DFT results

A Zn atom (bonded to 4 O at 1.93 to 2.15 Å) in non-crystalline In–Ga–Zn oxide with [In]:[Ga]:[Zn] = 3:1:2 (defect-free, quenched sample 3) was studied in r2SCAN with semicore states (remark: such values missed their lab check; a learned potential made the glass), where its ⁶⁷Zn C_Q equals -28.6 MHz.
A Zn atom (bonded to 4 O; 2.49 Å from the defect) at interstitial H (charge +1; as a hydroxyl; nearest metals Zn at 2.4 Å, Zn at 2.5 Å, Zn at 2.5 Å, Zn at 2.6 Å and Zn at 2.6 Å) in a-GaZnO (Ga:Zn = 1:5) was studied in LAK on r2SCAN geometries (remark: such values missed their lab check; a learned potential made the glass), where its ⁶⁷Zn C_Q equals -21.7 MHz.
Within r²SCAN, a Zn atom (bonded to 4 O; 3.24 Å from the defect) at interstitial H (charge -1; as a hydroxyl; nearest metals Zn at 2.5 Å, Zn at 2.5 Å, Zn at 3.2 Å, Ga at 3.6 Å and In at 3.6 Å) in amorphous InGaZnO4 of low density (4.75 g/cm³) (remark: such values missed their lab check; a learned potential made the glass; metals trap two of the electrons, and in HSE06 such forms are almost never as stable as charge +1) is found to have a ⁶⁷Zn C_Q of 23.5 MHz and an EFG asymmetry parameter η of 0.79.
A Zn atom (bonded to 4 O; 3.49 Å from the defect) at interstitial H (charge -1; as H on metal; nearest metals Ga at 1.5 Å, Ga at 2.3 Å, Zn at 2.5 Å, Zn at 3.0 Å and Ga at 3.1 Å) in amorphous In-Ga-Zn oxide (In:Ga:Zn = 1:1:4) was studied in HSE06 on r2SCAN geometries (remark: such values missed their lab check; a learned potential made the glass; usually not the lowest form at this charge), where its ⁶⁷Zn C_Q equals 24.7 MHz.